{"formula": "a-InGaZnO4 (cooling rate 3 K/ps)", "case": "Zn atom (neighbours O at 2.02, 2.04, 2.10 and 2.11 Å; H at 1.76 Å; nearest metal Zn at 2.77 Å; 1.76 Å from the defect) at interstitial H (charge -1; as H on metal; nearest metals Zn at 1.8 Å, In at 2.0 Å, Zn at 2.1 Å, Ga at 3.1 Å and Ga at 3.4 Å)", "xc": "HSE06 on r²SCAN geometries", "remark": "such values missed their lab check; a learned potential made the glass; usually not the lowest form at this charge; includes a lasting rearrangement of the glass", "C_Q (e²qQ/h) of ⁶⁷Zn [MHz]": 21.3, "ηQ": 0.19}